DFT results

compound	symmetry	system	method	elastic shear modulus [GPa]	Young's modulus [GPa]
Cs3Mg2ZnBi3	Cmme	-	r²SCAN+rVV10	10.7	27.2
vanadium nickel silicide V2Ni3Si	P6_3/mmc, hexagonal	-	r²SCAN	121	306
calcium magnesium oxide CaMg4O5	C2/m, monoclinic	-	r²SCAN	110.2	265
Na2H(BH4)	Pc, monoclinic	-	r²SCAN	5.6	14.7
intermetallic Zr2TcCo	Fm-3m, cubic	-	r²SCAN	73	189
RbTaO3	P4mm	-	r²SCAN	35	89
intermetallic Ru2Ga3	I4/mmm, tetragonal	no spin	r²SCAN	74	197
terbium hafnium boride TbHf2B6	P6/mmm, hexagonal	-	GGA-PBE	209.1	476
Rb3VO3Se	R3c, rhombohedral	-	r²SCAN+rVV10	12	30
ordered TiTa0.5Nb1.5	P4mm, tetragonal	-	GGA-PBE	24	69
gadolinium copper silicide GdCu2Si2	I4/mmm, tetragonal	-	r²SCAN	80.3	198
zirconium nickel carbide Zr2NiC2	I4/mmm, tetragonal	-	r²SCAN	116.6	292